Simulation summary

## amorphous SiO2 with 4.1 OH per nm², MoCl5 adsorbed on a full inhibitor layer of (dimethylamino)trimethylsilane (bound by SiMe3(NMe2) + H* → SiC3H9* + C2H7N; 2.8 per nm²), less one molecule per cell,, 1.45 nm² cell
transition-state theory on rev-vdW-DF2//r2SCAN+rVV10 results
remark: not checked against measurements; one patch of a glass that a learned potential made; the slab has a lower form; with estimated vibrations
log10 k_des (k_des in s⁻¹) for desorption of the intact molecule at 250 °C: 12.4

## clean W(110), dichlorobis(cyclopentadienyl)hafnium adsorbed on a full inhibitor layer of acetylacetone (enol) (bound by Hacac → C5H7O2* + ½ H2; 2.7 per nm²), supercell area of 1.48 nm²
transition-state theory on optB88-vdW//r2SCAN+rVV10 results
remark: not checked against measurements; with estimated vibrations
log10 k_des (k_des in s⁻¹) for desorption of the intact molecule at 150 °C: 11.2
log10 k_des (k_des in s⁻¹) for desorption of the intact molecule at 250 °C: 12.4